1. bixbyite In2O3 in Ia-3, interstitial Cu, charge +1: r2SCAN meta-GGA (remark: rough, as an atom is too loosely held to be harmonic) Cu–O stretching force constant for the 3 nearest O neighbors 1.6 eV/Å², radial spring constant between copper and the 4th to 6th closest oxygen atoms 0.1 eV/Å², Cu–In stretching force constant for the nearest In atom 6.4 eV/Å², bond-stretching force constant between copper and each of its 2nd to 4th closest indium atoms 4.3 eV/Å²